DFT results

Formula; Case; Functional; Remark; Orders of magnitude by which uptake on Ru(0001) is faster than on Ta₂O₅ at 250 °C, upper limit; Orders of magnitude by which uptake on Ru(0001) is faster than on Ta₂O₅ at 350 °C, upper limit
bare Ru(0001) vs. a-Ta₂O₅ (4.7 OH/nm²); initial uptake of (1-ethyl-1,4-cyclohexadiene)(ethylbenzene)ruthenium with no inhibitor, precursor at 10 Pa; transition-state theory on optB88-vdW//r²SCAN+rVV10 (no better than guessing on published processes); "r2SCAN+rVV10 missed its lab check on sticking probabilities; first steps on ideal surfaces, not a film's selectivity; one patch of a glass that a learned potential made; the limits are for a further step that takes 1 s or no time; the slab has a lower form; this approach missed its lab check on selectivity; uptake on Ru(0001) may be too high; uptake on Ta2O5 is rough"; 6.3; 6.1